Simulation summary

Calculations on MgH₆S₄O₁₆ (P2₁/c, monoclinic) with r2SCAN+rVV10 yield an elastic constant (C44) of 12.6 GPa, an elastic constant (C55) of 17.7 GPa, an elastic constant (C66) of 29.7 GPa, an elastic constant (C15) of -4.5 GPa, an elastic constant (C25) of -4.1 GPa and an elastic constant (C35) of 4.3 GPa.